Formula, Space group, System, Method, Result
BeCdGe2Bi4, "I-4, tetragonal", using the BeCdSn2Bi4 cell parameters, DFT-r2SCAN, density of states within about 0.2 eV of the Fermi level 0.118 states/eV per atom
Ge3S4Te2, "P3m1, trigonal", -, rVV10, density of states within about 0.2 eV of the Fermi level 0.468 states/eV per atom
SrZn2In, "F-43m, cubic", using the SrMg2In cell parameters, DFT-r2SCAN, "density of states within about 0.2 eV of the Fermi level 0.460 states/eV per atom; Drude plasma energy (mean over directions) 6.052 eV; resistivity times mean free path, ρλ (mean over directions) 13.35 10⁻¹⁶ Ω m²"
TaAl3, "Pm-3m, cubic", -, vdW-DF3-opt2, density of states within about 0.2 eV of the Fermi level 0.558 states/eV per atom; mean Fermi velocity 5.641 10⁵ m/s
Sc4Zn3Ga, "R-3m, rhombohedral", -, DFT-HSE06, density of states within about 0.2 eV of the Fermi level 0.560 states/eV per atom
Ni2CuIn3, "P-3m1, trigonal", -, mBEEF, density of states within about 0.2 eV of the Fermi level 0.303 states/eV per atom
eta-Hf3N2, R-3m, at 4.5 GPa, DFT-r2SCAN, density of states within about 0.2 eV of the Fermi level 0.253 states/eV per atom
quaternary Heusler MnCoNiSn, -, -, DFT-PBEsol, density of states within about 0.2 eV of the Fermi level 0.878 states/eV per atom; mean Fermi velocity 3.205 10⁵ m/s; spin polarisation near the Fermi level -45.62 %; largest spin moment on one atom 3.384 μB
Pt3GeSi2, "Cm, monoclinic", using the Pt3PdSi2 cell parameters, DFT-r2SCAN, "density of states within about 0.2 eV of the Fermi level 0.343 states/eV per atom; Drude plasma energy (mean over directions) 6.242 eV; resistivity times mean free path, ρλ (mean over directions) 11.05 10⁻¹⁶ Ω m²"
TiAgCu4, "F-43m, cubic", sheared by +3% between the [001] and [110] axes, TM, density of states within about 0.2 eV of the Fermi level 0.679 states/eV per atom
NbVMo2, "Fm-3m, cubic", -, DFT-PBEsol, density of states within about 0.2 eV of the Fermi level 0.664 states/eV per atom; mean Fermi velocity 6.855 10⁵ m/s; shear modulus (Hill average) 82.54 GPa; Young's modulus (Hill average) 221.7 GPa; elastic constant C11 399.9 GPa; elastic constant C12 152.6 GPa
Rh2Co3Ni, C2/m, -, HSE12s, density of states within about 0.2 eV of the Fermi level 0.282 states/eV per atom; spin polarisation near the Fermi level -4.18 %; largest spin moment on one atom 2.549 μB